near-interface Al_Si in the SiO2/Si3N4 system, site with 1 N and 3 O neighbors in amorphous SiO2, 1.1 Å away from interface 2 | r2SCAN (remark: one site in one model; shallow levels aren't counted) | stable charge state q for any E_F in the a-Si3N4 gap -1 e